DFT results

DFT (r2SCAN) predicts that monoclinic ScKRb<sub>2</sub>F<sub>6</sub> has an average net Bader charge per Rb atom of 0.91 e, an average net Bader charge per K atom of 0.89 e, an average net Bader charge per Sc atom of 2.23 e and an average net Bader charge per F atom of -0.82 e.
r2SCAN+U gives FeCoNiF<sub>6</sub> (P4<sub>2</sub>nm) an elastic stiffness C11 of 134 GPa, an elastic stiffness C12 of 110 GPa, an elastic stiffness C13 of 95.0 GPa, an elastic stiffness C33 of 202 GPa, an elastic stiffness C44 of 37.3 GPa and an elastic stiffness C66 of 92.9 GPa.